First-principles data

Within a mean-field microkinetic model on r2SCAN+rVV10//rev-vdW-DF2 (worse than guessing on published processes), thermal ALD of Ru on Ru(0001) using RuH2(PF3)4 and HCHO (doses: 10 Pa for 2 s then 100 Pa for 10 s, with 5 s purges) (remark: this model missed its lab check; no growth of Ru, with solid C favoured; that may be false, as this functional puts deposition too far uphill; the precursor alone deposits more if its residues can form a compound; a gap in growth may be false, as a full layer can jam in the model) is found to have a net number of Ru atoms deposited per unit area per cycle at 300 °C of 0.00 atoms/nm² and a net number of Ru atoms deposited per unit area per cycle at 400 °C of 0.00 atoms/nm².